PBE run on hexagonal barium zirconium selenide finished: V/N = 29.2 Å^3/atom